hexagonal W3ReC4 (P-6m2) by r2SCAN (remark: the crystal is unstable) => energy released upon reaction with solid Ni 0.96 eV per Ni atom
Al5TiO9 (P-1) by r2SCAN (remark: the crystal is unstable) => energy released upon reaction with solid Ni 0.50 eV per Ni atom